First-principles data

PET-OMAD-S+D3(BJ) (machine-learned potential) gives rhombohedral Sr₂BiTaO₆ in R-3, no. 148 (+1% (0001) biaxial strain) an E_strain of 2.629 meV per atom and a half-trace of the in-plane stress tensor (compression negative) of 2.905 GPa.
rev-vdW-DF2 gives Ta3Nb3Br16 in Cm (+1% biaxial strain in the (001) plane, other dimensions held) an E_strain of 2.053 meV per atom and a half-trace of the in-plane stress tensor (compression negative) of 1.253 GPa.
PBE predicts that monoclinic SnSi₆Ge₇ in C2, no. 5 (+1% biaxial (100) strain at constant perpendicular cell length) (remark: doubtful: it includes the strain energy of another functional's geometry) has an E_strain of -5.209 meV per atom.
MACE-MPA-0 (machine-learned potential) gives CuGaCr2Se6 in R3 (+1% uniaxial strain along [0001], other dimensions held) an E_strain of 1.784 meV per atom and a σ_uniaxial (tensile > 0) of -0.749 GPa.